{"formula": "Ga4 Nb3 Ti1", "sg": "Pmm2", "case": "(001) biaxial strain, ε_∥ = +3%, ε_⊥ = 0", "xc": "HSE06", "density of states within about 0.2 eV of the Fermi energy [states/eV per atom]": 0.348}
{"formula": "ordered Pd4Te0.5Se0.5", "sg": "C2", "case": "(001) in-plane biaxial strain of +2%", "xc": "r²SCAN", "density of states within about 0.2 eV of the Fermi energy [states/eV per atom]": 0.620, "E_strained − E_unstrained [meV atom⁻¹]": 2.114, "mean in-plane normal stress in the tension-positive convention [GPa]": 1.079}
{"formula": "scandium monosilicide", "sg": "Pnma", "xc": "LDA (VWN)", "density of states within about 0.2 eV of the Fermi energy [states/eV per atom]": 0.521}
{"formula": "Cd3 Cu4 Rh1", "sg": "I4/mmm", "xc": "PBEsol", "density of states within about 0.2 eV of the Fermi energy [states/eV per atom]": 0.370}